Simulation summary

With GGA-PBEsol, we obtain for CsSnAlF6 (P1) a static dielectric constant κ of 15.
With GGA-PBEsol, we obtain for scheelite lutetium niobate (I41/a) (+1% biaxial strain in the (001) plane, other dimensions held) a static dielectric constant κ of 22. Experimentally, unstrained LuNbO4 (C2/c) has a static permittivity of 17.4 (ceramic, microwave frequency (GHz)).
With GGA-PBEsol, we obtain for Al3P2As (I-4m2) a static dielectric constant κ of 11.
Calculations on RbB3S5 (P1) (on the lattice of KB3S5) with GGA-PBEsol yield a static dielectric constant κ of 6.
Calculations on Cs2SrH4 (I4/mmm) (on the lattice of Cs2CaH4) with r²SCAN yield a static dielectric constant κ of 9.
With GGA-PBEsol, we obtain for YScGe2O7 (C2) a static dielectric constant κ of 12.
With GGA-PBEsol, we obtain for BaSr3Mg2As4 (Cm) (+0.75% uniaxial strain along [001]) (remark: doubtful) a static dielectric constant κ of 16.
With r²SCAN, we obtain for Cs2KRbAgAuP2 (P1) (remark: doubtful) a static dielectric constant κ of 12.